Calculated properties

- rhombohedral Ag6SbAsS6 in R3: DFT-r2SCAN elastic constant (C11) 53.1 GPa, elastic constant (C12) 24.4 GPa, elastic constant (C13) 27.6 GPa, elastic constant (C33) 31.2 GPa, elastic constant (C44) 9.4 GPa, elastic constant (C14) -1.4 GPa
- rhombohedral Mn3CaCl8 in R-3m: r2SCAN+U+rVV10 elastic constant (C11) 62.2 GPa, elastic constant (C12) 18.8 GPa, elastic constant (C13) 10.9 GPa, elastic constant (C33) 23.9 GPa, elastic constant (C44) 6.7 GPa, elastic constant (C14) 1.5 GPa
- tetragonal AlZr2Mg in P4/mmm: DFT-r2SCAN elastic constant (C11) 112 GPa, elastic constant (C12) 87.1 GPa, elastic constant (C13) 46.7 GPa, elastic constant (C33) 147 GPa, elastic constant (C44) 66.6 GPa, elastic constant (C66) 31.7 GPa
- Ag2TiF7 in C2/c: DFT-r2SCAN elastic constant (C46) -3.1 GPa
- TiSnS3 in Pnma: r2SCAN+rVV10 elastic constant (C11) 43.6 GPa, elastic constant (C12) 24.6 GPa, elastic constant (C13) 23.6 GPa, elastic constant (C22) 119 GPa, elastic constant (C23) 15.9 GPa, elastic constant (C33) 51.6 GPa
- tetragonal Zn3CuTi4 in P4/mmm: DFT-r2SCAN elastic constant (C11) 171 GPa, elastic constant (C12) 84.8 GPa, elastic constant (C13) 100 GPa, elastic constant (C33) 168 GPa, elastic constant (C44) 107 GPa, elastic constant (C66) 69.1 GPa
- Sr2InF7 in P21/c: DFT-r2SCAN elastic constant (C46) 1.8 GPa
- monoclinic EuKSiS4 in P21: DFT-r2SCAN elastic constant (C46) -0.4 GPa
- cubic ZrSrO3: DFT-r2SCAN elastic constant (C11) 342 GPa, elastic constant (C12) 78.6 GPa, elastic constant (C44) 79.7 GPa
- MnCoNiAl in F-43m: DFT-r2SCAN elastic constant (C11) 275 GPa, elastic constant (C12) 136 GPa, elastic constant (C44) 154 GPa
- SnP4 in P21/c: DFT-r2SCAN elastic constant (C44) 28.5 GPa, elastic constant (C55) 19.5 GPa, elastic constant (C66) 27.5 GPa, elastic constant (C15) 2.8 GPa, elastic constant (C25) -0.5 GPa, elastic constant (C35) -2.7 GPa
- monoclinic V3Mg2O8 in C2/m: r2SCAN+U elastic constant (C11) 259 GPa, elastic constant (C12) 86.7 GPa, elastic constant (C13) 116 GPa, elastic constant (C22) 217 GPa, elastic constant (C23) 106 GPa, elastic constant (C33) 259 GPa
- Fe2Pd6Au in C2/m: DFT-r2SCAN elastic constant (C44) 84.7 GPa, elastic constant (C55) 49.6 GPa, elastic constant (C66) 83.1 GPa, elastic constant (C15) 15.1 GPa, elastic constant (C25) 2.2 GPa, elastic constant (C35) -29.3 GPa
- orthorhombic NbTi2C3 in Pnma: DFT-r2SCAN elastic constant (C44) 199 GPa, elastic constant (C55) 227 GPa, elastic constant (C66) 201 GPa
- trigonal In2SrGe2 in P-3m1: DFT-r2SCAN elastic constant (C11) 103 GPa, elastic constant (C12) 28.2 GPa, elastic constant (C13) 25.4 GPa, elastic constant (C33) 75.9 GPa, elastic constant (C44) 23.2 GPa, elastic constant (C14) 2.0 GPa
- tetragonal Rh4FeHf5 in P4/mmm: DFT-r2SCAN elastic constant (C11) 214 GPa, elastic constant (C12) 174 GPa, elastic constant (C13) 137 GPa, elastic constant (C33) 265 GPa, elastic constant (C44) 56.0 GPa, elastic constant (C66) 60.6 GPa
- monoclinic ordered Sr0.5Ca0.5N2 in C2: DFT-r2SCAN elastic constant (C11) 118 GPa, elastic constant (C12) 40.0 GPa, elastic constant (C13) 43.5 GPa, elastic constant (C22) 120 GPa, elastic constant (C23) 51.6 GPa, elastic constant (C33) 109 GPa
- orthorhombic Na2Ge2S5 in Cmcm: DFT-r2SCAN elastic constant (C11) 34.6 GPa, elastic constant (C12) 18.7 GPa, elastic constant (C13) 10.7 GPa, elastic constant (C22) 29.4 GPa, elastic constant (C23) 9.0 GPa, elastic constant (C33) 41.5 GPa
- monoclinic Pd4La3Si2 in C2/m: DFT-r2SCAN elastic constant (C46) -6.8 GPa
- orthorhombic Sn2RhMg4 in Cmmm: DFT-r2SCAN elastic constant (C11) 84.9 GPa, elastic constant (C12) 53.5 GPa, elastic constant (C13) 47.3 GPa, elastic constant (C22) 112 GPa, elastic constant (C23) 44.9 GPa, elastic constant (C33) 115 GPa
- triclinic BaBi6O20P4 in P-1: DFT-r2SCAN elastic constant (C44) 46.5 GPa, elastic constant (C55) 39.6 GPa, elastic constant (C66) 29.2 GPa, elastic constant (C14) 5.2 GPa, elastic constant (C15) -22.6 GPa, elastic constant (C16) -3.1 GPa
- Ag3(PF6)Br2 in C2/m: DFT-r2SCAN elastic constant (C44) 10.6 GPa, elastic constant (C55) 4.9 GPa, elastic constant (C66) 8.0 GPa, elastic constant (C15) 3.2 GPa, elastic constant (C25) 3.2 GPa, elastic constant (C35) 4.5 GPa
- rhombohedral Sn3AsO4F3 in R3: DFT-r2SCAN elastic constant (C11) 27.6 GPa, elastic constant (C12) 6.5 GPa, elastic constant (C13) 5.8 GPa, elastic constant (C33) 49.3 GPa, elastic constant (C44) 12.3 GPa, elastic constant (C14) 3.3 GPa
- ZnMoO4 in C2/c: r2SCAN+rVV10 elastic constant (C44) 34.1 GPa, elastic constant (C55) 66.0 GPa, elastic constant (C66) 22.6 GPa, elastic constant (C15) -3.2 GPa, elastic constant (C25) 3.6 GPa, elastic constant (C35) -5.6 GPa